{"compound": "Ni59Ta41 metallic glass", "method": "r2SCAN", "remark": "a learned potential made the glass", "mass density [g/cc]": 13.27, "⟨CN⟩": 12.3, "average distance between bonded atoms [Å]": 2.687, "formation energy per atom [eV per atom]": -0.136}
{"compound": "amorphous 91Al2O3·9Ta2O5", "method": "r2SCAN+rVV10", "remark": "a learned potential made the glass", "mass density [g/cc]": 3.929, "elastic modulus (E) [GPa]": 157, "⟨CN_cation⟩": 4.78, "average distance between bonded atoms [Å]": 1.835, "formation energy per atom [eV per atom]": -3.20}
{"compound": "a-Ge31As19Te28Se22", "method": "r2SCAN+rVV10", "remark": "a learned potential made the glass", "mass density [g/cc]": 4.963, "elastic modulus (E) [GPa]": 22.5, "⟨CN⟩": 2.82, "average distance between bonded atoms [Å]": 2.529, "formation energy per atom [eV per atom]": -0.00910}
{"compound": "amorphous Sb19Ge5S76", "method": "r2SCAN+rVV10", "remark": "a learned potential made the glass", "mass density [g/cc]": 3.162, "elastic modulus (E) [GPa]": 15.9, "average distance between bonded atoms [Å]": 2.323, "formation energy per atom [eV per atom]": -0.0847}